Relaxed structures from a DFT study of interstitial H near the interface of HfO2 on Ge(001)

They can include metastable forms and reference structures, such as a clean host or a free molecule. Learned potentials proposed many of the starting structures, and made any amorphous part.

A periodic cell (Ge88H5Hf37O86, charge +1), relaxed in r2SCAN:
216
Lattice="11.3521 0 0 0 11.3521 0 -0.0988 -0.4446 27.7928" pbc="T T T"
Ge 11.071 8.869 0.388
Ge 0.474 2.504 0.477
Ge 8.191 5.523 0.514
Ge 5.783 7.846 0.497
Ge 2.723 0.038 0.612
Ge 8.981 0.26 0.598
Ge 5.156 3.218 0.671
Ge 3.337 4.978 0.659
H 7.599 10.622 0.858
Ge 9.842 7.062 1.632
Ge 6.855 9.576 1.937
Ge 1.318 9.905 1.946
Ge 4.226 1.377 1.962
Ge 1.506 4.113 2.002
Ge 6.965 4.112 2.046
Ge 4.174 6.845 2.012
Ge 10.206 1.535 2.169
Ge 11.291 5.635 3.16
Ge 2.757 8.412 3.287
Ge 8.524 8.372 3.292
Ge 5.616 11.235 3.306
Ge 8.489 2.781 3.41
Ge 2.811 2.674 3.488
Ge 5.662 5.582 3.497
Ge 0.041 11.244 3.527
Ge 7.097 1.252 4.745
Ge 9.926 4.254 4.747
Ge 1.357 6.97 4.696
Ge 4.196 9.825 4.747
Ge 4.233 4.128 4.844
Ge 7.094 7.034 4.815
Ge 9.876 9.809 4.788
Ge 1.427 1.315 4.935
Ge 5.685 2.693 6.181
Ge 11.316 2.794 6.212
Ge 2.783 5.578 6.16
Ge 8.51 5.622 6.218
Ge 5.642 8.443 6.191
Ge 11.32 8.378 6.156
Ge 8.481 11.232 6.203
Ge 2.848 11.222 6.268
Ge 4.288 1.309 7.646
Ge 9.89 1.333 7.601
Ge 7.085 4.146 7.585
Ge 1.407 4.191 7.629
Ge 4.198 6.998 7.578
Ge 9.929 7.013 7.648
Ge 1.377 9.785 7.599
Ge 7.072 9.841 7.63
Ge 11.317 -0.121 8.986
Ge 2.847 2.756 9.016
Ge 8.501 2.767 9.029
Ge -0.009 5.59 9.049
Ge 5.626 5.563 8.972
Ge 2.781 8.382 9.027
Ge 5.687 -0.107 9.064
Ge 8.516 8.453 9.05
Ge 1.397 1.304 10.356
Ge 7.107 1.341 10.447
Ge 7.057 6.988 10.36
Ge 4.215 9.808 10.399
Ge 4.233 4.19 10.472
Ge 9.957 4.152 10.454
Ge 1.355 7.014 10.503
Ge 9.939 9.866 10.515
Ge 2.795 -0.101 11.764
Ge 0.027 2.669 11.834
Ge 5.68 2.744 11.849
Ge 8.523 5.644 11.773
Ge 5.616 8.36 11.776
Ge 8.569 0.012 11.906
Ge 2.732 5.556 11.895
Ge -0.009 8.447 11.995
Ge 7.04 9.889 13.077
Ge 4.153 1.346 13.177
Ge 7.282 4.068 13.167
Ge 1.315 4.132 13.321
Ge 4.181 6.957 13.251
Ge 1.476 9.913 13.346
Ge 10.041 1.333 13.432
Ge 9.887 6.978 13.371
Ge 5.883 5.62 14.309
Ge 5.5 -0.195 14.442
Ge 8.177 8.34 14.543
Ge 9.128 3.271 14.639
Ge 10.812 5.082 14.568
Ge 3.176 8.72 14.631
Ge 2.619 2.538 14.678
O 6.745 7.207 14.701
Ge 0.264 0.075 14.903
O 4.376 9.982 15.235
O 1.475 1.338 15.52
H 6.32 0.464 15.565
O 5.818 5.185 16.023
H 11.262 5.336 15.994
O 3.535 2.848 16.113
O 2.556 8.46 16.226
O 7.978 8.797 16.247
O 2.974 5.636 16.346
O 10.864 10.797 16.328
O 8.741 2.985 16.352
O 8.437 5.915 16.66
Hf 6.547 7.103 16.857
O -0.026 7.916 17.019
O 4.922 8.048 17.193
O 4.296 0.526 17.312
Hf 1.803 6.902 17.423
O 8.046 0.493 17.462
O 5.764 3.017 17.494
Hf 7.477 4.168 17.468
Hf 3.963 4.406 17.535
O 2.051 10.648 17.529
Hf 3.983 9.796 17.557
Hf 2.399 1.313 17.699
Hf 6.172 1.088 17.936
O 0.228 5.651 17.919
Hf 0.22 9.717 18.031
O 2.174 3.336 18.089
Hf 8.143 9.82 18.136
Hf 9.797 6.729 18.189
O 6.079 10.264 18.185
O 5.811 5.615 18.363
Hf 9.705 1.562 18.461
O 7.586 7.698 18.515
O 0.476 1.213 18.556
O 9.833 10.908 18.809
O 2.778 5.681 18.883
O 1.85 8.336 18.886
O 9.832 8.629 18.855
O 8.016 2.704 18.978
O 10.437 3.478 18.953
O 8.296 5.247 18.962
Hf 0.88 4.273 19.28
O 3.933 9.893 19.571
O 2.863 1.127 19.732
O 5.733 0.967 19.84
O 4.226 3.765 19.843
Hf 6.761 6.432 19.927
O 0.552 10.221 20.056
O 7.736 10.181 20.112
O 10.206 6.146 20.167
Hf 9.042 4.015 20.452
O 5.948 8.161 20.503
Hf 0.977 0.87 20.637
O 10.067 1.376 20.578
Hf 5.735 10.24 20.56
Hf 2.405 9.104 20.739
O 1.253 2.888 20.813
Hf 3.389 5.44 20.834
Hf 4.411 2.089 20.862
Hf 9.581 10.389 20.917
O 1.228 5.46 21.006
O 7.828 5.423 21.329
O 3.335 7.364 21.323
O 5.351 5.785 21.47
O 10.447 3.92 21.887
Hf 10.966 6.765 21.914
O 9.534 8.581 21.886
O 4.169 9.552 22.033
O 2.012 10.851 21.973
O 8.058 3.009 22.063
O 0.894 8.33 22.124
O 5.432 0.325 22.202
O 10.895 -0.125 22.344
O 8.366 0.137 22.323
Hf 5.157 7.766 22.391
O 3.222 1.754 22.464
O 5.338 3.147 22.458
O 3.034 4.405 22.523
Hf 1.005 3.913 22.611
Hf 9.683 1.836 22.686
O 6.746 9.225 22.711
Hf 6.76 4.495 22.76
Hf 3.656 -0.119 23.276
O 9.528 6.462 23.336
O 0.37 2.056 23.353
O 6.776 6.702 23.365
Hf 0.611 9.894 23.423
O 0.616 5.737 23.531
Hf 8.377 8.225 23.62
Hf 6.819 -0.155 23.702
Hf 3.868 3.207 23.941
O 4.621 7.509 24.333
O 2.438 9.885 24.3
O 9.627 3.447 24.42
O 10.332 9.083 24.411
O 9.263 1.011 24.557
O 5.006 10.439 24.611
O 6.701 1.654 24.713
O 1.878 3.713 24.652
O 7.43 4.528 24.721
O 4.935 4.73 24.717
O 3.111 1.412 24.907
O 7.969 9.911 24.879
Hf 9.418 5.415 25.042
O 0.295 -0.111 25.104
Hf 1.145 1.75 25.195
Hf 6.101 6.314 25.273
Hf 1.461 5.747 25.431
O 8.131 7.007 25.465
Hf 3.694 8.899 25.541
Hf 9.72 10.671 25.52
Hf 8.249 2.527 25.554
O 2.198 7.538 25.68
O 11.022 5.776 26.18
O 11.245 2.499 26.66
O 5.225 7.794 26.661
H 0.269 8.086 26.848
O 8.583 0.726 26.94
O 2.627 4.957 26.909
O 8.653 4.122 26.951
H 5.518 2.374 27.051
O 3.416 9.937 27.257
O 1.58 0.855 27.61
O 6.671 6.008 27.607
O 9.883 9.861 27.561

A periodic cell (Ge88H5Hf37O86, net moment 1 μB), relaxed in r2SCAN:
216
Lattice="11.3521 0 0 0 11.3521 0 -0.0988 -0.4446 27.7928" pbc="T T T"
Ge 11.117 8.8 0.422
Ge 0.362 2.478 0.475
Ge 8.173 5.508 0.515
Ge 5.875 7.92 0.483
Ge 2.662 0.059 0.578
Ge 5.094 3.3 0.652
Ge 3.302 5.059 0.68
Ge 8.796 11.307 0.653
Ge 7.175 9.699 1.646
Ge 9.845 7.031 1.655
H 6.971 1.144 1.807
Ge 4.14 1.448 1.898
Ge 1.472 4.109 1.96
Ge 4.215 6.931 1.97
Ge 1.314 9.919 1.964
Ge 10.084 1.425 2.061
Ge 6.941 4.108 2.052
Ge 6.056 0.25 2.775
Ge 11.316 5.644 3.156
Ge 8.512 8.387 3.252
Ge 2.81 8.472 3.279
Ge 8.536 2.8 3.392
Ge 2.77 2.701 3.477
Ge 5.657 5.623 3.469
Ge 0.019 11.29 3.497
Ge 7.114 1.309 4.736
Ge 9.951 4.281 4.724
Ge 1.381 7.008 4.664
Ge 9.881 9.817 4.747
Ge 4.265 9.896 4.701
Ge 4.227 4.157 4.808
Ge 7.101 7.06 4.789
Ge 1.409 1.331 4.926
Ge 2.788 5.606 6.135
Ge 11.329 8.402 6.127
Ge 5.676 2.72 6.156
Ge 11.315 2.82 6.203
Ge 8.519 5.642 6.187
Ge 5.666 8.483 6.161
Ge 2.872 11.248 6.227
Ge 8.484 11.244 6.167
Ge 4.203 7.03 7.548
Ge 4.287 1.336 7.627
Ge 9.885 1.351 7.578
Ge 1.414 4.217 7.611
Ge 7.089 4.17 7.556
Ge 9.937 7.034 7.622
Ge 1.39 9.804 7.569
Ge 7.085 9.866 7.614
Ge 5.636 5.591 8.947
Ge -0.027 -0.097 8.959
Ge 5.692 -0.083 9.043
Ge 2.85 2.781 9
Ge 8.499 2.787 9.008
Ge -0.003 5.614 9.031
Ge 2.79 8.407 9.006
Ge 8.529 8.477 9.03
Ge 1.402 1.324 10.338
Ge 7.066 7.016 10.337
Ge 7.11 1.36 10.433
Ge 9.962 4.17 10.434
Ge 4.222 9.831 10.384
Ge 4.237 4.216 10.451
Ge 1.362 7.036 10.487
Ge 9.951 9.886 10.496
Ge 8.528 5.669 11.748
Ge 2.797 -0.082 11.753
Ge 0.031 2.683 11.82
Ge 5.678 2.763 11.829
Ge 5.625 8.383 11.763
Ge 8.578 0.03 11.891
Ge 2.74 5.576 11.884
Ge 0 8.469 11.982
Ge 7.284 4.091 13.131
Ge 7.048 9.91 13.071
Ge 4.154 1.367 13.168
Ge 4.192 6.977 13.241
Ge 1.321 4.144 13.31
Ge 1.48 9.933 13.345
Ge 10.049 1.347 13.424
Ge 9.892 6.999 13.354
Ge 5.896 5.635 14.297
Ge 5.505 -0.172 14.436
Ge 10.81 5.096 14.546
Ge 8.186 8.361 14.541
Ge 9.119 3.291 14.603
Ge 3.184 8.737 14.628
Ge 2.62 2.549 14.683
O 6.761 7.219 14.695
Ge 0.269 0.089 14.914
O 4.38 10.007 15.232
O 1.481 1.349 15.532
H 6.316 0.488 15.566
O 5.845 5.187 16.01
H 11.261 5.349 15.973
O 3.55 2.858 16.107
O 2.578 8.459 16.225
O 7.987 8.808 16.249
O 8.698 3.002 16.304
O 2.996 5.636 16.348
O 10.877 10.801 16.342
O 8.455 5.926 16.658
Hf 6.565 7.106 16.851
O -0.001 7.909 17.01
O 4.947 8.064 17.18
O 4.315 0.54 17.338
Hf 1.818 6.9 17.421
O 8.072 0.487 17.485
O 5.765 3.02 17.503
Hf 7.477 4.168 17.458
Hf 3.972 4.402 17.539
O 2.068 10.645 17.53
Hf 4.007 9.807 17.556
Hf 2.413 1.305 17.732
O 0.244 5.638 17.905
Hf 6.2 1.1 17.968
Hf 0.235 9.707 18.039
O 2.189 3.329 18.097
Hf 9.812 6.711 18.178
Hf 8.156 9.813 18.153
O 6.093 10.275 18.193
O 5.813 5.617 18.353
Hf 9.72 1.541 18.506
O 7.586 7.7 18.517
O 0.484 1.203 18.578
O 9.842 8.611 18.828
O 2.791 5.672 18.886
O 1.856 8.325 18.886
O 9.844 10.888 18.852
O 8.015 2.696 18.963
O 10.441 3.469 18.955
O 8.3 5.243 18.954
Hf 0.887 4.267 19.28
O 3.941 9.885 19.569
O 2.872 1.123 19.759
O 5.74 0.966 19.865
O 4.237 3.752 19.873
Hf 6.761 6.432 19.924
O 0.586 10.216 20.053
O 7.735 10.181 20.131
O 10.222 6.125 20.157
Hf 9.052 4.02 20.453
O 5.949 8.159 20.503
O 10.063 1.376 20.607
Hf 5.73 10.239 20.576
Hf 0.979 0.857 20.672
Hf 2.41 9.099 20.742
O 1.238 2.879 20.816
Hf 3.388 5.428 20.845
Hf 4.42 2.084 20.908
O 1.235 5.444 20.998
Hf 9.567 10.389 20.961
O 7.844 5.44 21.321
O 3.339 7.356 21.319
O 5.356 5.772 21.465
O 10.439 3.942 21.909
Hf 10.962 6.739 21.921
O 9.528 8.565 21.891
O 8.046 3.01 22.027
O 4.175 9.553 22.031
O 2.017 10.839 21.983
O 0.891 8.31 22.106
O 5.427 0.33 22.228
O 10.906 -0.149 22.353
O 8.367 0.143 22.367
Hf 5.153 7.76 22.393
O 3.198 1.751 22.478
O 5.329 3.145 22.53
O 3.029 4.403 22.542
Hf 1 3.897 22.616
Hf 9.65 1.835 22.736
Hf 6.775 4.493 22.749
O 6.744 9.22 22.715
Hf 3.647 -0.12 23.295
O 9.522 6.425 23.347
O 0.345 2.047 23.366
O 6.755 6.706 23.359
Hf 0.614 9.859 23.431
O 0.638 5.735 23.504
Hf 8.372 8.191 23.634
Hf 6.802 -0.206 23.741
Hf 3.831 3.219 23.99
O 4.585 7.486 24.318
O 2.453 9.847 24.276
O 9.517 3.39 24.411
O 10.353 9.024 24.416
O 9.376 0.951 24.619
O 5.004 10.433 24.625
O 1.836 3.695 24.671
O 7.347 4.58 24.7
O 6.797 1.588 24.777
O 4.826 4.726 24.848
O 3.083 1.399 24.92
O 7.995 9.876 24.879
O 0.332 -0.176 25.119
Hf 9.333 5.375 25.054
Hf 1.105 1.713 25.222
Hf 6.062 6.295 25.279
Hf 1.421 5.737 25.43
O 8.114 7.007 25.462
Hf 3.671 8.865 25.554
Hf 9.758 10.583 25.578
Hf 8.341 2.361 25.679
O 2.167 7.531 25.679
O 10.969 5.735 26.142
O 11.11 2.432 26.637
O 5.221 7.8 26.65
O 8.617 4.095 26.941
O 2.518 4.979 26.943
H 0.395 7.986 26.933
O 8.557 0.532 26.987
H 5.483 2.471 27.035
O 3.357 9.959 27.222
O 1.524 0.886 27.57
O 6.68 6.016 27.59
O 9.953 9.75 27.563

A periodic cell (Ge88H5Hf37O86, net moment 1 μB), relaxed in r2SCAN:
216
Lattice="11.3521 0 0 0 11.3521 0 -0.0988 -0.4446 27.7928" pbc="T T T"
Ge 0.552 2.631 0.475
Ge 8.167 5.503 0.471
Ge 11.023 8.919 0.451
Ge 2.745 0.095 0.569
Ge 8.875 0.305 0.635
Ge 5.176 3.321 0.714
Ge 3.529 5.273 0.683
H 7.55 10.899 0.992
Ge 9.759 7.101 1.652
Ge 6.404 9.221 1.821
Ge 1.616 4.306 1.942
Ge 4.548 7.26 1.931
Ge 1.34 9.957 1.937
Ge 4.231 1.435 1.957
Ge 10.235 1.597 2.081
Ge 6.981 4.165 2.091
Ge 11.283 5.687 3.136
Ge 8.333 8.392 3.232
Ge 5.61 11.214 3.238
Ge 2.799 8.44 3.256
Ge 2.791 2.753 3.445
Ge 8.533 2.805 3.393
Ge 0.013 -0.051 3.481
Ge 5.656 5.679 3.485
Ge 7.075 1.266 4.679
Ge 9.935 4.292 4.738
Ge 1.355 7.032 4.655
Ge 9.796 9.829 4.683
Ge 4.168 9.894 4.745
Ge 4.229 4.188 4.803
Ge 1.407 1.367 4.893
Ge 7.099 7.042 4.865
Ge 5.675 2.727 6.129
Ge 2.765 5.622 6.13
Ge 11.273 8.426 6.087
Ge 8.46 -0.092 6.156
Ge 11.309 2.826 6.199
Ge 8.514 5.632 6.236
Ge 5.62 8.483 6.177
Ge 2.818 -0.075 6.253
Ge 4.277 1.351 7.618
Ge 9.868 1.355 7.571
Ge 1.402 4.227 7.611
Ge 7.07 4.155 7.573
Ge 4.18 7.032 7.56
Ge 9.929 7.053 7.628
Ge 1.334 9.824 7.56
Ge 7.06 9.874 7.608
Ge 5.672 -0.075 9.04
Ge 11.288 -0.095 8.969
Ge 2.839 2.788 9.001
Ge 8.482 2.777 9.016
Ge -0.018 5.622 9.033
Ge 5.608 5.585 8.953
Ge 2.747 8.414 8.995
Ge 8.501 8.481 9.033
Ge 1.381 1.328 10.334
Ge 7.045 7.006 10.342
Ge 7.091 1.356 10.444
Ge 9.941 4.174 10.434
Ge 4.196 9.832 10.371
Ge 4.223 4.211 10.466
Ge 1.342 7.039 10.491
Ge 9.92 9.889 10.506
Ge 2.776 -0.083 11.745
Ge 0.012 2.689 11.821
Ge 5.669 2.76 11.849
Ge 8.502 5.655 11.765
Ge 5.597 8.377 11.756
Ge 8.548 0.024 11.906
Ge 2.719 5.575 11.885
Ge -0.028 8.464 11.982
Ge 7.022 9.895 13.079
Ge 4.137 1.353 13.17
Ge 7.27 4.08 13.179
Ge 4.171 6.969 13.24
Ge 1.304 4.145 13.315
Ge 1.463 9.925 13.333
Ge 10.026 1.35 13.425
Ge 9.871 6.991 13.36
Ge 5.861 5.627 14.32
Ge 5.473 -0.199 14.441
Ge 8.16 8.343 14.548
Ge 10.802 5.098 14.562
Ge 3.153 8.72 14.624
Ge 2.607 2.542 14.675
Ge 9.122 3.282 14.653
O 6.734 7.205 14.728
Ge 0.248 0.079 14.889
O 4.362 9.969 15.248
O 1.462 1.339 15.522
H 6.29 0.465 15.567
O 5.794 5.188 16.04
H 11.252 5.368 15.985
O 3.518 2.831 16.125
O 2.54 8.44 16.224
O 7.975 8.786 16.264
O 10.861 10.784 16.318
O 8.751 2.983 16.377
O 2.953 5.615 16.358
O 8.424 5.901 16.694
Hf 6.543 7.092 16.876
O -0.049 7.906 17.043
O 4.905 8.02 17.222
O 4.279 0.5 17.308
Hf 1.791 6.886 17.431
O 8.034 0.485 17.47
O 5.769 2.999 17.495
Hf 7.48 4.157 17.494
Hf 3.958 4.393 17.541
O 2.036 10.637 17.526
Hf 3.96 9.768 17.56
Hf 2.385 1.306 17.676
Hf 6.152 1.062 17.915
O 0.216 5.649 17.96
Hf 0.212 9.713 18.023
O 2.166 3.324 18.1
Hf 8.137 9.81 18.144
Hf 9.788 6.727 18.231
O 6.075 10.238 18.193
O 5.818 5.594 18.389
Hf 9.7 1.559 18.467
O 7.59 7.684 18.537
O 0.471 1.204 18.554
O 9.833 10.901 18.791
O 2.774 5.669 18.893
O 1.859 8.331 18.879
O 9.832 8.627 18.906
O 8.025 2.704 19.005
O 10.44 3.468 18.98
O 8.301 5.239 18.996
Hf 0.885 4.259 19.303
O 3.926 9.881 19.576
O 2.857 1.11 19.713
O 5.735 0.944 19.824
O 4.224 3.751 19.827
Hf 6.764 6.411 19.955
O 0.536 10.203 20.058
O 7.748 10.172 20.122
O 10.197 6.139 20.216
Hf 9.051 4.006 20.48
O 5.949 8.136 20.516
Hf 0.994 0.851 20.633
O 10.075 1.345 20.581
Hf 5.739 10.213 20.555
Hf 2.403 9.073 20.74
Hf 4.413 2.065 20.835
O 1.235 2.864 20.831
Hf 3.394 5.418 20.842
Hf 9.613 10.358 20.902
O 1.232 5.445 21.029
O 3.338 7.344 21.307
O 7.827 5.403 21.373
O 5.356 5.762 21.505
O 10.453 3.918 21.916
O 9.527 8.554 21.901
Hf 10.956 6.738 21.972
O 4.181 9.522 22.024
O 2.017 10.809 21.974
O 8.08 2.979 22.089
O 0.881 8.306 22.139
O 5.448 0.294 22.192
O 10.919 -0.147 22.345
O 8.396 0.1 22.34
O 3.223 1.693 22.425
O 5.352 3.089 22.416
Hf 5.151 7.746 22.416
O 3.037 4.335 22.495
Hf 1.01 3.896 22.642
Hf 9.717 1.795 22.689
O 6.757 9.213 22.718
Hf 6.765 4.433 22.781
Hf 3.667 -0.171 23.271
O 0.382 2.042 23.387
O 6.788 6.726 23.426
O 9.524 6.482 23.451
Hf 0.638 9.879 23.452
O 0.637 5.719 23.567
Hf 8.39 8.266 23.623
Hf 6.833 -0.158 23.695
Hf 3.857 3.111 23.902
O 4.446 7.322 24.264
O 2.487 9.806 24.293
O 9.662 3.452 24.45
O 10.331 9.099 24.42
O 9.317 1.004 24.56
O 4.952 4.61 24.634
O 5.04 10.398 24.584
O 6.74 1.653 24.691
O 1.926 3.68 24.663
O 7.456 4.57 24.729
O 3.138 1.347 24.876
O 7.98 9.923 24.912
O 0.329 -0.139 25.128
Hf 9.476 5.338 25.107
Hf 1.176 1.725 25.242
Hf 5.991 6.206 25.213
Hf 1.536 5.755 25.473
Hf 8.29 2.47 25.591
O 8.125 7.141 25.611
Hf 3.785 8.862 25.572
Hf 9.747 10.68 25.571
O 2.251 7.537 25.803
O 11.087 5.744 26.208
O 5.615 7.971 26.362
O -0.07 2.546 26.638
O 8.601 0.777 26.924
O 8.73 4.091 26.937
O 2.776 4.965 26.878
H 0.163 8.102 26.892
H 5.566 2.494 27.091
Ge 7.236 7.839 27.181
O 3.422 9.996 27.188
O 6.741 5.991 27.429
O 1.627 0.942 27.555
O 9.842 9.915 27.598

A periodic cell (Ge88H5Hf37O86, charge -1), relaxed in r2SCAN:
216
Lattice="11.3521 0 0 0 11.3521 0 -0.0988 -0.4446 27.7928" pbc="T T T"
Ge 6.02 2.433 0.422
Ge 10.986 8.89 0.416
Ge 0.409 2.448 0.499
H 4.334 4.157 0.451
Ge 5.824 7.957 0.536
Ge 8.089 5.489 0.584
Ge 2.709 0.057 0.659
Ge 8.561 0.155 0.713
Ge 3.165 5.161 0.659
H 7.063 1.295 1.073
Ge 9.801 7.039 1.644
Ge 7.076 9.779 1.743
Ge 4.322 1.398 1.908
Ge 1.461 4.096 1.979
Ge 4.169 6.937 1.992
Ge 1.286 9.908 1.956
Ge 10.075 1.44 2.06
Ge 6.93 4.001 2.1
Ge 11.278 5.623 3.158
Ge 8.49 8.399 3.247
Ge 5.642 11.185 3.238
Ge 2.748 8.44 3.301
Ge 2.864 2.699 3.405
Ge 8.567 2.807 3.429
Ge 5.621 5.569 3.438
Ge 0.001 11.279 3.485
Ge 7.106 1.25 4.679
Ge 1.357 6.968 4.676
Ge 4.243 9.822 4.728
Ge 4.233 4.13 4.827
Ge 9.973 4.25 4.778
Ge 7.089 7.02 4.754
Ge 9.878 9.802 4.752
Ge 1.462 1.326 4.856
Ge 5.709 2.689 6.138
Ge 2.785 5.575 6.141
Ge 11.326 8.384 6.13
Ge 0.027 2.792 6.197
Ge 8.52 5.632 6.187
Ge 5.661 8.42 6.169
Ge 2.878 11.235 6.215
Ge 8.483 11.235 6.158
Ge 4.307 1.319 7.615
Ge 9.914 1.329 7.551
Ge 7.099 4.15 7.55
Ge 1.433 4.196 7.633
Ge 4.216 6.985 7.551
Ge 9.939 7.023 7.627
Ge 1.404 9.796 7.553
Ge 7.093 9.84 7.599
Ge -0.013 -0.116 8.945
Ge 5.715 -0.1 9.035
Ge 2.879 2.764 9.005
Ge 8.53 2.771 8.983
Ge 0.003 5.6 9.04
Ge 5.648 5.563 8.951
Ge 2.801 8.382 8.983
Ge 8.541 8.469 9.034
Ge 1.412 1.307 10.321
Ge 7.083 6.998 10.333
Ge 7.151 1.35 10.422
Ge 9.966 4.151 10.434
Ge 4.242 9.796 10.352
Ge 4.264 4.196 10.459
Ge 1.386 7.031 10.484
Ge 9.979 9.878 10.495
Ge 2.815 -0.119 11.702
Ge 0.049 2.674 11.809
Ge 5.709 2.742 11.824
Ge 8.533 5.647 11.755
Ge 5.647 8.372 11.752
Ge 8.626 0.029 11.896
Ge 2.763 5.569 11.879
Ge 0.03 8.468 11.989
Ge 4.162 1.321 13.1
Ge 7.071 9.918 13.05
Ge 7.277 4.086 13.157
Ge 4.21 6.981 13.236
Ge 1.343 4.131 13.288
Ge 9.914 6.99 13.341
Ge 1.512 9.961 13.348
Ge 10.093 1.356 13.455
Ge 5.895 5.648 14.323
Ge 5.543 -0.148 14.413
Ge 10.84 5.088 14.53
Ge 8.208 8.366 14.508
Ge 2.708 2.566 14.606
Ge 9.132 3.303 14.605
Ge 3.227 8.762 14.608
O 6.796 7.218 14.71
Ge 0.384 0.159 14.957
O 4.457 10.003 15.238
H 6.326 0.585 15.513
O 1.62 1.403 15.58
O 3.926 3.109 15.686
H 11.29 5.328 15.959
O 5.885 5.261 16.055
O 3.085 5.632 16.163
O 2.685 8.436 16.215
O 8.033 8.819 16.217
O 8.731 3.046 16.306
O 11.037 10.786 16.379
O 8.521 5.95 16.69
Hf 6.68 7.143 16.877
O 0.186 7.783 16.907
Hf 4.144 4.384 17.308
O 5 7.987 17.298
O 4.36 0.681 17.417
O 5.888 3.036 17.447
Hf 1.991 6.797 17.358
O 2.225 10.617 17.417
O 8.232 0.539 17.519
Hf 7.591 4.215 17.529
Hf 4.182 9.796 17.52
O 2.382 3.238 17.836
O 6.185 10.359 17.768
Hf 2.459 1.197 17.898
O 0.38 5.59 17.935
Hf 0.512 9.559 17.909
Hf 6.279 1.134 18.002
Hf 9.965 6.792 18.109
Hf 8.24 9.897 18.098
O 6.025 5.599 18.399
O 9.953 8.837 18.401
O 7.708 7.752 18.547
O 0.469 1.266 18.634
Hf 9.728 1.561 18.635
O 3.034 5.585 18.716
O 2.013 8.248 18.827
O 10.473 3.523 18.914
O 8.002 2.708 19.007
O 8.515 5.266 19.027
Hf 1.028 4.072 19.112
O 9.729 -0.297 19.38
O 4.053 9.864 19.573
O 0.878 10.238 19.846
O 5.762 0.863 19.894
O 2.849 1.053 19.878
O 4.292 3.63 19.875
Hf 6.917 6.485 19.957
O 10.364 6.712 20.049
O 7.543 10.051 20.018
Hf 9.131 3.957 20.504
O 5.943 8.121 20.587
Hf 0.825 0.793 20.721
O 1.402 5.296 20.738
Hf 3.476 5.366 20.713
Hf 2.411 9.076 20.717
O 9.999 1.85 20.776
O 1.192 2.806 20.788
Hf 5.67 10.208 20.77
Hf 4.439 2.015 20.953
Hf 9.168 10.284 21.177
O 3.329 7.291 21.286
O 7.941 5.458 21.367
O 5.42 5.738 21.447
O 10.524 4.544 21.81
Hf 10.812 6.746 21.955
O 9.31 8.451 21.985
O 8.095 3.075 22.132
O 0.793 8.378 22.074
O 4.056 9.504 22.102
O 1.904 10.865 22.059
O 10.755 -0.174 22.207
O 8.123 0.171 22.311
O 5.336 0.298 22.32
Hf 5.067 7.682 22.411
O 3.182 1.756 22.515
O 5.351 3.14 22.543
Hf 1.046 3.993 22.475
O 3.085 4.394 22.475
Hf 6.754 4.537 22.738
Hf 9.515 1.788 22.833
O 6.659 9.233 22.769
O 0.191 2.171 23.273
Hf 3.529 -0.104 23.368
O 0.797 5.866 23.373
O 6.673 6.661 23.436
Hf 0.523 9.876 23.423
O 9.479 6.41 23.515
Hf 8.256 8.112 23.791
Hf 6.698 -0.213 23.901
Hf 3.815 3.207 23.984
O 4.517 7.48 24.359
O 10.236 9.081 24.423
O 2.3 9.908 24.381
O 9.398 3.265 24.509
O 8.835 0.834 24.557
O 1.799 3.73 24.564
O 7.219 4.468 24.735
O 4.897 10.417 24.685
O 6.386 1.624 24.8
O 2.969 1.406 24.929
O 4.694 4.73 24.934
O 0.068 0.004 25.001
O 7.841 9.787 25.009
Hf 1.009 1.829 25.146
Hf 9.235 5.283 25.167
Hf 1.392 5.785 25.348
Hf 5.933 6.254 25.365
O 8 6.916 25.562
Hf 3.591 8.872 25.602
Hf 9.609 10.619 25.628
Hf 7.949 2.404 25.68
O 2.075 7.583 25.692
O 10.938 5.711 26.048
O 11.246 2.53 26.673
O 5.135 7.778 26.693
O 2.392 5.048 26.914
H 0.197 8.062 26.893
O 8.509 0.623 26.952
O 8.521 4.111 26.96
O 3.358 9.925 27.286
O 1.502 0.797 27.626
O 9.781 9.824 27.599
O 6.585 6.007 27.671
